Simulation summary

V_O–NH complex near the a-Al2O3/β-Ga2O3(-201) interface, distance from interface 1 into the amorphous Al2O3: 1.1 Å by HISS (remark: one site in one model; a lower structure may be missing; the passivant doesn't stay bonded at the defect; includes a wider rearrangement of the stack; not checked against measurements) => binding energy (positive if bound) relative to a free NH radical (Fermi level at the VBM of β-Ga2O3) 9.05 eV
O vacancy–NH complex near the amorphous SiO2/amorphous InGaZnO4 interface (model 2), distance from interface 1 into the amorphous InGaZnO4: 6.6 Å by r2SCAN (remark: one site in one model; a nearby site is lower; a lower state of another sort isn't counted; a lower structure may be missing; the passivant doesn't stay bonded at the defect; its depth differs with its charge; not checked against measurements) => E_bind(NH) (relative to the isolated radical, Fermi energy at the VBM of amorphous InGaZnO4, positive if exothermic) 3.08 eV
O vacancy with added NH near the interface of amorphous HfO2 on amorphous InGaZn4O7, distance from interface 1 into the amorphous HfO2: 0.2 Å by HSE06 (remark: one site in one model; the defect moves or rebonds away from this site; a lower structure may be missing; the passivant doesn't stay bonded at the defect; a nearby site is lower; a lower state of another sort isn't counted; includes a wider rearrangement of the stack; an unsure charge correction; not checked against measurements) => E_bind(NH) (relative to the isolated radical, Fermi energy at the VBM of amorphous InGaZn4O7, positive if exothermic) 6.54 eV